r2SCAN+rVV10 gives the reaction RuCpEt(CO)2 → Ru(C5H5)Et(CO)* + CO* (RuCpEt(CO)2 = dicarbonyl(cyclopentadienyl)(ethyl)ruthenium) at a full inhibitor layer of (dimethylamino)trimethylsilane (bound by SiMe3(NMe2) → SiC5H14N* + ½ H2; 1.9 per nm²), less one molecule per cell, on bare Ru(0001) surface (1.57 nm² surface unit cell) a min of the two reacting Ru-C distances at the TS of 2.04 Å, a longer of the two reacting Ru-C distances at the TS of 2.42 Å and a r‡(Ru–Ru) of the reacting pair of 2.66 Å.

r2SCAN+rVV10 predicts that the reaction Ru(chd)(CO)3 → Ru(chd)(CO)2* + CO* (Ru(chd)(CO)3 = tricarbonyl(1,3-cyclohexadiene)ruthenium) at a full inhibitor layer of butanal (bound by butanal → C4H7O* + ½ H2; 5.6 per nm²), less one molecule per cell, on clean TiN(100) (1.78 nm² surface unit cell) has a reacting Ru-C distance at the transition state of 2.68 Å and a reacting C-Ti distance at the transition state of 2.41 Å.